First-principles data

D022 niobium trialuminide(100), slab thickness = 9.6 Å
functional: r2SCAN+rVV10
work function: 4.45 eV

tetragonal Ba<sub>2</sub>CaReO<sub>6</sub>, vanadium-on-rhenium substitution, on 1 of 4 sublattice sites
functional: r2SCAN
DOS within ~0.4 eV of E<sub>F</sub>: 0.356 states/eV per atom